formula	space group	system	method	ΔHf [eV per atom]
MoTiSr2Te6	P-3m1	-	DFT-PBE	-0.8
ordered Ti0.5Zr0.5BiBr	-	two-dimensional (2D) nanosheet	DFT-PBE	-0.6
Co2TaTi	P4/mmm	-	DFT-PBE	-0.3
GaIn5P6	Cm	-	DFT-PBE	-0.3